According to DFT-HSE06, PaCrLi4O6 (C2) has a calculated band gap Eg of 4.69 eV.
According to r²SCAN+U, CrInO2 (R-3m) has an average volume per atom of 12.6 Å³/atom.
At the DFT-r2SCAN level, Ti2SbP (R3m) shows a color coordinate L* of 75, a CIELAB a* of 0.00, a CIELAB yellow-blue coordinate b* of 2 and a chroma in the CIE L*a*b* colour space of 2.
According to r²SCAN+rVV10, C4H10Cu2I2N2 (C2/c) has a hole eff. mass (7° from [10−1]) of 2.5 m₀, a hole effective mass along the b axis of 2.9 m₀ and a hole eff. mass (8° from [101]) of 5.1 m₀.
According to DFT-HSE06, PtLiBr4 (P21/c) has a calculated band gap Eg of 1.65 eV.
At the DFT-r2SCAN level, Al9Mn2Ca (P6/mmm) shows a shear modulus of 62.6 GPa, a Young's modulus E of 148 GPa, a lateral contraction ratio ν of 0.18, a density of 3.29 g cm⁻³, a bulk modulus (K) of 74.3 GPa and a universal anisotropy index A^U of 0.41.
In the lab, KClO4 (Pnma) shows a band gap of 6.0 eV (approximate value). At the DFT-HSE06 level, KClO4 (Pnma) shows a calculated minimum direct energy gap of 8.04 eV and a bandgap calculated with spin–orbit coupling (SOC) of 8.00 eV.
At the DFT-r2SCAN level, Zn3AgCa4 (Pmm2) shows an interband imaginary permittivity ε″ at 3 eV of 3.2 and an interband imaginary permittivity ε″ at 5 eV of 3.1.
According to r²SCAN+rVV10, La2SrSe4 (Cmcm) has a first-neighbor distance r(La–Se) of 2.91 Å and a first-neighbor distance r(Sr–Se) of 3.04 Å.
At the r²SCAN+rVV10 level, C10H14CoN8O2 (C2/m) shows a Bader partial charge averaged over Co sites of 1.47 e, a Bader partial charge averaged over C sites of 1.13 e, a Bader partial charge averaged over O sites of -1.24 e, a Bader partial charge averaged over N sites of -1.40 e and a Bader partial charge averaged over H sites of 0.07 e.
According to DFT-r2SCAN, La2Zr3Sn4 (P21/c) has a Bader partial charge averaged over La sites of 1.33 e, a Bader partial charge averaged over Zr sites of 1.17 e and a Bader partial charge averaged over Sn sites of -1.54 e.
According to DFT-r2SCAN, YCo3Sn2 (P6/mmm) has a principal component of the electric field gradient at the tin site of -14.2 ×10²¹ V/m² and a Sn-site field-gradient asymmetry parameter of 0.00.
At the r²SCAN+rVV10 level, Cs2LiScCl6 (R-3m) shows a mh (∥ ab) of 2.7 m₀ and a hole effective mass along [001] of 6.1 m₀.
At the r²SCAN+U level, Ni2Fe3Sn(PO4)6 (R3) (remark: metallic, and in good metals electrons carry most of the heat) shows a bulk/shear modulus ratio of 2.44, a compressional wave velocity of 7.37 km/s, a transverse speed of sound of 3.80 km/s, a Debye sound velocity vD of 4.25 km/s, a Debye temperature (ΘD) of 551 K and a minimum lattice thermal conductivity κ_min of 1.6 W/(m·K).
At the DFT-r2SCAN level, Ta5W4 (I4/mmm) shows a principal component of the electric field gradient at the tungsten site of 3.09 ×10²¹ V/m² and a W-site field-gradient asymmetry parameter of 0.90.
At the r²SCAN+U level, UNaCs2OF5 (I4mm) shows a net magnetization of 0.12 T.
According to DFT-r2SCAN, La2Pd4CuAl3 (P-4m2) has an avg. Bader vol. (La) of 22.0 Å^3, an avg. Bader vol. (Pd) of 26.3 Å^3, an avg. Bader vol. (Cu) of 15.4 Å^3 and an avg. Bader vol. (Al) of 9.9 Å^3.
At the DFT-HSE06 level, VO2 (Pnma) shows a magnitude of the largest V magnetic moment within atomic spheres of 0.79 μ_B.
At the DFT-r2SCAN level, Ti2HfLi6N6 (P-3) shows an abs(CQ) for Hf of 478 MHz, a highest NQR transition frequency for Hf of 102 MHz, a principal component of the electric field gradient at the titanium site of 2.07 ×10²¹ V/m², a Ti-site field-gradient asymmetry parameter of 0.00, an abs(CQ) for Ti of 12.4 MHz and a highest NQR transition frequency for Ti of 2.65 MHz.
According to r²SCAN+U, MnY2SbO7 (Imma) (remark: elastically unstable) has a density of 5.79 g cm⁻³.
According to DFT-r2SCAN, RhZnTeO6 (P-31c) has a Bader partial charge averaged over Zn sites of 1.46 e, a Bader partial charge averaged over Rh sites of 1.63 e, a Bader partial charge averaged over Te sites of 3.34 e and a Bader partial charge averaged over O sites of -1.07 e.
According to DFT-r2SCAN, AuGeS (Amm2) has a formation energy per atom of -0.11 eV per atom.
At the DFT-r2SCAN level, Au4Mg4Sr3 (Immm) (remark: metallic, and in good metals electrons carry most of the heat) shows a bulk/shear modulus ratio of 2.44, a compressional wave velocity of 3.31 km/s, a transverse speed of sound of 1.71 km/s, a Debye sound velocity vD of 1.91 km/s, a Debye temperature (ΘD) of 194 K and a minimum lattice thermal conductivity κ_min of 0.44 W/(m·K).
At the DFT-r2SCAN level, AgPd4Ni (P4/mmm) shows a net spin moment of 0.30 Bohr magnetons per atom.